compound	symmetry	system	functional	remark	result
ordered Hf0.5Zr0.5O2	Pc, #7	H_i-Ta_Hf pair, polar orthorhombic phase, Hf and Zr in alternate (001) planes, charge -2, C1 symmetry, atom: the defect's H, with 1 Ta, 4 O, 1 Hf and 1 Zr as neighbours	DFT (r2SCAN)	-	on-site force constant along the stiffest axis (all other atoms fixed) 12.5 eV/Å²; second-largest eigenvalue of the single-atom Hessian (all other atoms frozen) 6.50 eV/Å²; on-site IFC (softest axis, other atoms fixed) 2.49 eV/Å²; ΔZPE (H − D, harmonic approximation) 72 meV
InGaZnO4 (amorphous, low density, 5.24 g/cm³)	-	O atom (bonded to 1 Ga and 3 Zn; to 1 Ga and 2 Zn without the defect; 3.77 Å from the defect) at interstitial H (charge +1; as a hydroxyl; nearest metals Ga at 2.4 Å, Zn at 2.5 Å, In at 2.9 Å, Zn at 2.9 Å and Zn at 3.0 Å)	HSE06 on r2SCAN geometries	such values missed their lab check; a learned potential made the glass; includes a lasting rearrangement of the glass	¹⁷O quadrupole coupling constant (C_Q) -4.59 MHz
B2H6 adsorbed on Si(100)-(2×1), with one NH2 and one H on each dimer, and every NH2 on the same side of the row	-	coverage 0.85 per nm², intact	rev-vdW-DF2//r2SCAN+rVV10	not checked against measurements	electronic adsorption energy ΔE_ads, exothermic negative -0.23 eV
bare TiN(100)	-	C atom (bonded to O and Ru; one of 2 alike) of intact adsorbed tricarbonyl(1,3-cyclohexadiene)ruthenium, coverage 0.86 per nm²	RPBE ΔSCF on r2SCAN+rVV10 geometries	not checked against measurements	core-level C 1s binding-energy shift (relative to C bonded to O and Ru in gaseous Ru(chd)(CO)3, after adding the adsorbate-free surface's work function) -4.00 eV